a thermal average over PBEsol's bands (fitted to HSE06's, with spin-orbit coupling) predicts that Ag2BeSnS4 [#121] has a conductivity effective mass of electrons of 0.25 m_0.